Computed values

Compound, Space group, System, Method, Remark, Result
NbMoSi2C4, P3m1, "Sb substituting for Si (site 1 of 2), 1 in 8", r²SCAN+SOC, -, energy of substitution 2.82 eV
ZrGe2Si3N8, No. 9, "neutral Si-on-Ge antisite defect (Si_Ge) (site 1 of 2), 28-atom cell, chemical potentials of the pure elements", r²SCAN, -, defect formation energy -2.24 eV
AlGa3BAs5, No. 44, -, HSE06, doubtful: it includes the strain energy of another functional's geometry, ΔH_f -0.31 eV/atom
RuTa(100) surface, No. 65, slab thickness = 12.2 Å, v2-sregTM, -, electronic DOS in a window of about ±0.2 eV centered on the Fermi energy 0.972 states/eV per atom
Mg2PN3, Cmc21, "Cd substituting for P, 25% Cd", DD-r²SCANH, "doubtful: the k-mesh, or the interpolation on it, may be too coarse", calculated occupied-unoccupied gap 0.224 eV
AlAu4Sc2Mg, No. 166, "Sn substitutional on Mg (Sn_Mg), 1-in-4 replacement", PBEsol, -, electronic DOS in a window of about ±0.4 eV centered on the Fermi energy 0.434 states/eV per atom
NiPt7Cu, Imm2, -, SOGGA, doubtful: it includes the strain energy of another functional's geometry, mixing energy relative to Ni8Cu and Pt8Cu in the I4/mmm structure -3.962 meV/atom
Al2NiO4, No. 141, "Ta substitutional on Ni (Ta_Ni), 1-in-4 replacement", PBEsol+DMFT, -, largest lasting magnetic moment of any d shell in the paramagnetic regime 1.947 Bohr magnetons; largest instantaneous d-electron local moment 1.967 Bohr magnetons
CuNiPdLa2(010) surface, No. 11, slab thickness = 8.3 Å, HSE06, -, calculated band gap 0.00 eV
In2Pd4Ti3ZrSb2, No. 5, -, PBEsol, -, hole effective mass m_h* harmonically averaged over directions 0.909 m_0
HfIrGe, P63mc, "neutral Ir vacancy, 36-atom cell", r²SCAN, -, mean radial displacement of the defect's first coordination shell (positive outward) -0.092 Å; maximum host-atom displacement 0.149 Å
Ca2Pd2Bi, C2/c, "(100) surface, 19.4 Å film", r²SCAN, -, surface energy γ 0.81 J m-2